Calculated properties

Formula, Symmetry, Case, Method, Remark, Result
VReS4, -, "two-dimensional (2D) nanosheet, ε_biax = +1% in plane", BLYP, -, ionization potential (IP) 5.35 eV
TiSiO4, F-43m, (001)-plane biaxial strain: -0.75%, rigid-ion Morse (force field), -, volume per atom 19.9 Å3/atom
CaF2-type CoSi2, -, uniaxial [111] strain of +1.2%, CHGNet 0.3.0 (machine-learned potential), without LO-TO splitting, highest phonon wavenumber at q = 0 (without LO–TO splitting) 206 cm-1
PbFCl-type ZrOS, -, (001)-plane biaxial strain: -1.5%, LDA, -, conduction-band effective mass 0.38 m_e
MgZn2O3, Imm2, -, PBEsol, without LO-TO splitting, highest phonon wavenumber at q = 0 (without LO–TO splitting) 540 cm-1
VCuCl2F, C2/m, at 1.5 GPa, r²SCAN, -, cell parameter a 7.958 Å; b-axis length 6.759 Å; c 6.676 Å; density 3.930 g/cm^3; average nearest-neighbor distance ⟨dNN⟩ 2.232 Å; minimum first-shell coordination distance d_min of Cu 2.394 Å
Mn3Cu3ZnAl5, P4mm, uniaxial [100] strain of -0.8%, PBEsol, -, volume per atom 12.7 Å3/atom
Ga3As2Sb, Cm, -, r²SCAN, -, cell parameter a 13.63 Å; b-axis length 4.123 Å; c 11.63 Å; density 5.391 g/cm^3; average nearest-neighbor distance ⟨dNN⟩ 2.486 Å; conventional unit cell angle β 115.1 degrees